Calculated properties

At the r2SCAN + T-matrix and Boltzmann transport level, a substitutional titanium impurity at the carbon site (Ti_C) in 3C-SiC (charge state +1, 1 unpaired electron, off-center Ti, resembling a vacancy-interstitial pair, phonon-carrier scattering neglected, defect concentration 1×10²⁰ cm⁻³) (remark: this method missed its lab check on dopants that give free carriers; the defect's scattering is probably a little low; leaves out scattering by the defect's spin or reorientation; may not be converged in the phonon mesh) shows a κ_L (300 K, boundary MFP 20 nm) of 24.7 W m⁻¹ K⁻¹, a κ_L (300 K, boundary MFP 100 nm) of 46.1 W m⁻¹ K⁻¹ and a κ_L (300 K, boundary MFP 1000 nm) of 74.7 W m⁻¹ K⁻¹. According to HISS, Au on Si's site next to interstitial Cr in diamond cubic Si (space group Fd-3m) (net spin 2 μB at charge +1 and 3 μB at charge 0) (remark: may be a broken-symmetry spin state; such values missed their lab check) has an energy released on relaxing charge state +1 from the equilibrium geometry of charge state 0 to its own of 0.09 eV, a Huang-Rhys parameter for charge state +1, from the relaxed geometry of charge state 0 of 3.2, a ħΩ (charge +1, +1/0 configuration coordinate) of 29 meV, an energy released on relaxing charge state 0 from the equilibrium geometry of charge state +1 to its own of 0.09 eV, a Huang-Rhys parameter for charge state 0, from the relaxed geometry of charge state +1 of 3.2 and a ħΩ (charge 0, +1/0 configuration coordinate) of 30 meV. At the LAK on r2SCAN geometries level, an O atom (bonded to 1 In and 3 Ga; 3.08 Å from the defect) at an O vacancy (charge 0; the missing O was bonded to 2 In and 1 Ga; nearest metals Ga at 1.5 Å, In at 1.8 Å, In at 2.3 Å, Ga at 3.4 Å and Ga at 3.4 Å) in amorphous ternary oxide containing indium and gallium in a mole ratio of 1 to 2 (remark: such values missed their lab check; a learned potential made the glass) shows a ¹⁷O C_Q of 2.98 MHz. According to HSE06 (relaxed in HSE06), H at an interstitial site in amorphous In-W oxide (In:W = 5:1 at. ratio) (165-atom model no. 2, E_F = E_CBM, chemical potential from ½H2) (remark: a learned potential made the glass; the activation energy is too high, to judge by measurements on In-Ga-Zn oxides) has an E_f + E_m (lowest formation energy, long-range migration barrier), q = +1 of 0.68 eV. At the transition-state theory with Eckart tunneling on ωB97M-V//ωB97X-D3(BJ) level, the addition reaction MoOCl3 + SiH2Cl2 → Mo(SiH2ClO)Cl4 in the gas phase (remark: not checked against measurements; may be far slower at low pressure) shows a log₁₀ of the rate coefficient in cm³ molecule⁻¹ s⁻¹ at 100 °C in the high-pressure limit of -24.5, a log₁₀ of the rate coefficient in cm³ molecule⁻¹ s⁻¹ at 200 °C in the high-pressure limit of -22.6, a log₁₀ of the rate coefficient in cm³ molecule⁻¹ s⁻¹ at 300 °C in the high-pressure limit of -21.4 and a log₁₀ of the rate coefficient in cm³ molecule⁻¹ s⁻¹ at 400 °C in the high-pressure limit of -20.5. According to PBE0-D3(BJ)//ωB97X-D3(BJ), the exchange reaction BBr3(g) + Al(CH3)2Cl(g) → BBr2Cl(g) + Al(CH3)2Br(g) (remark: not checked against measurements) has a ΔH of reaction at 298 K of -10.7 kJ/mol. According to PBEsol at r2SCAN's lattice, the magnesium-lithium pair (Mg_Ga–Li_Ga) in hexagonal GaN (charge -1, C1 but nearly Cs symmetry, local vibrational mode: the 2nd highest of 5, in a phonon gap) (remark: its lab check passed, but had no case like this) has a harmonic wavenumber ν̃ of 453 cm^-1. At the HSE06 hybrid DFT level, carbon on the oxygen site with added hydrogen near the interface of a-HfO2 on a-In3GaZn2O8 (at a depth of 2.5 Å in amorphous In3GaZn2O8 from interface 1) (remark: one site in one model) shows a M_tot (spin) for charge state -1 of 0.00 Bohr magnetons.